With DFT (PBE), we obtain for CoCuAl [P3m1] a volume of 12.5 Å³/atom.

Calculations on TaSTe [F-43m, #216] (on the lattice of ReSTe) with PET-OMat-S (machine-learned potential) yield a bulk modulus of 81 GPa.

Calculations on an atomically thin sheet of TlGaTe2 (thallium gallium telluride) (+0.75% uniaxial strain in its plane, at right angles to a shortest lattice vector) with HSE06@PBE (remark: doubtful) yield an electron affinity of 3.80 eV.

Calculations on Sc2TaVO8 (scandium tantalum vanadium oxide) [I-4, #82] (-1% biaxial strain in the (001) plane) with r2SCAN meta-GGA yield a hole mass (harmonic mean over directions) of 2.258 m_e, an energy relative to the unstrained cell of 2.828 meV/atom and a mean in-plane stress, positive in tension of -4.314 GPa.

Calculations on C15 ScAl2 [Fd-3m] (at 2.5 GPa) with PET-OMAD-S (machine-learned potential) yield a volume of 17.2 Å³/atom.

With WC, we obtain for zinc-blende Si0.5Ge0.5 (-0.75% biaxial strain in the (001) plane) a hole mass (harmonic mean over directions) of 0.129 m_e.

With DFT (PBE), we obtain for calcite-type ScBO3 (at 1.5 GPa) (remark: without LO-TO splitting) a top optical phonon of 1198 cm-1.

With HSE06@PBE, we obtain for SnHfS2Se2 [P3m1, #156] (+3% biaxial strain in the (0001) plane, other dimensions held) a calculated band gap of 1.41 eV.